Simulation summary

We ran HISS on an O-vacancy–2H complex near the interface of an amorphous HfO2 overlayer on monolayer MoS2 (1.1 Å into the amorphous HfO2 from interface 1) (remark: one site in one model; shallow levels aren't counted; the passivant doesn't stay bonded at the defect; the defect moves or rebonds away from this site) and found that its stable charge across the gap of monolayer MoS2 is 4 e.